DFT results

[harmonic phonons in HSE06 (with PBEsol+U's Born charges)] monoclinic Mn1 O6 Rh1 Sm2 (space group P21/c, No. 14): ω_max(Γ) (HSE06, no LO-TO splitting) = 703 cm-1, frequency of the most unstable phonon mode in HSE06 (negative, or 0 if all modes are stable) = -139 cm-1, wavenumber of the lowest-lying q = 0 optical phonon at the HSE06 level (negative for an unstable mode) = 92 cm-1, wavenumber of the softest cell-doubling phonon with the HSE06 hybrid functional (negative when imaginary) = -139 cm-1, HSE06 maximum phonon frequency ω_max = 726 cm-1